Calculated properties

According to hybrid DFT (HSE06), a Vac_Zr^0 center (site 3 of 3) in Zr5Cu3 (space group P4/mmm) (32 atoms per supercell) has a density of electronic states g(E) within roughly 0.4 eV on either side of the Fermi level of 0.781 states/eV per atom. At the r2SCAN+SOC level, Ca2LaIr (space group Pnma) shows a density of electronic states g(E) within roughly 0.4 eV on either side of the Fermi level of 0.786 states/eV per atom. At the MGGAC level, Pb substituting for Ti (site 1 of 4) in HfZr2Ti4N7 (space group R3m) (8.33% Pb) shows a density of electronic states g(E) within roughly 0.4 eV on either side of the Fermi level of 0.359 states/eV per atom. At the hybrid DFT (HSE06) level, ordered Ba0.5Sr0.5Zn (space group R3m) shows a density of electronic states g(E) within roughly 0.4 eV on either side of the Fermi level of 0.815 states/eV per atom. According to DFT-PBEsol, Pd4Se (space group Fdd2) has a density of electronic states g(E) within roughly 0.4 eV on either side of the Fermi level of 0.715 states/eV per atom. According to optB86b-vdW, Y3Ag3Al7Ge (space group P1) (two solute atoms far from each other) has a density of electronic states g(E) within roughly 0.4 eV on either side of the Fermi level of 0.398 states/eV per atom. According to r2SCAN+SOC, a P_N center (4-fold site) in Nb4N5 (space group I4/m) (P doping level: 5%) has a density of electronic states g(E) within roughly 0.4 eV on either side of the Fermi level of 0.264 states/eV per atom. According to rSCAN, Zn5Pb3Si4 (space group P-43m) has a density of electronic states g(E) within roughly 0.4 eV on either side of the Fermi level of 0.330 states/eV per atom. At the OFR2 level, Ni substituting for Co in delafossite PdCoO2 (space group R-3m) (1 in 7) shows a density of electronic states g(E) within roughly 0.4 eV on either side of the Fermi level of 0.315 states/eV per atom, a spin polarization P close to the Fermi level of 23.23 %, a total magnetization of the cell of 1.535 μB and a max. atomic spin moment ms of 1.017 μB. At the AM05 level, a neutral C interstitial in Co2Al3Si (space group Fd-3m) (24-atom cell) shows a density of electronic states g(E) within roughly 0.4 eV on either side of the Fermi level of 0.461 states/eV per atom. According to DFT-PBEsol, the Sr2Ni3 (110) surface (space group Cmce) (6.7-Å-thick slab) has a density of electronic states g(E) within roughly 0.4 eV on either side of the Fermi level of 1.159 states/eV per atom. At the GFN1-xTB (tight binding) level, niobium diselenide (NbSe2) (space group P63/mmc) shows a density of electronic states g(E) within roughly 0.4 eV on either side of the Fermi level of 1.002 states/eV per atom. At the OFR2 level, Ag substituting for Au (next to 12 Au) in PdAu7 (space group Fm-3m) (14.3% Ag) shows a density of electronic states g(E) within roughly 0.4 eV on either side of the Fermi level of 0.308 states/eV per atom. According to DFT-PBEsol, a Vac_Zn^0 center (next to 4 Sc and 4 Zn) in ScAgZn2 (space group F-43m) (32 atoms per supercell) has a density of electronic states g(E) within roughly 0.4 eV on either side of the Fermi level of 0.466 states/eV per atom. According to hybrid DFT (HSE06), a Pt_Co center in LaCoIr (space group Imma) (Pt doping level: 8.33%) has a density of electronic states g(E) within roughly 0.4 eV on either side of the Fermi level of 0.535 states/eV per atom. According to r2SCAN+rVV10, PtIn2 (space group Fm-3m) has a density of electronic states g(E) within roughly 0.4 eV on either side of the Fermi level of 0.363 states/eV per atom.